Computed values

Calculations on the junction between β-AlGaO3 and β-Al0.75Ga1.25O3 grown on β-Al0.25Ga1.75O3(001) with a dielectric-dependent hybrid with spin–orbit coupling (remark: this method failed a lab check: barrier for holes) yield a VBO (first layer − the second layer) of -0.044 eV. Calculations on R32 Ni3Se2(10-11) on P63mc CdS(10-10) with r²SCAN+rVV10 yield a shortest nearest-neighbour distance across the interface of 2.27 Å and an interfacial dipole of -0.52 eV. With DFT (r2SCAN), we obtain for crystalline VWN2 on amorphous HfSiO4 with 7 O/nm² between them (remark: a learned potential made the glass) a work function of the separated electrode of 6.233 eV. With r²SCAN+rVV10, we obtain for Fm-3m Fe3Si(110) on Fm-3m CrN(100) a shortest nearest-neighbour distance across the interface of 1.96 Å and an interfacial dipole of 0.92 eV.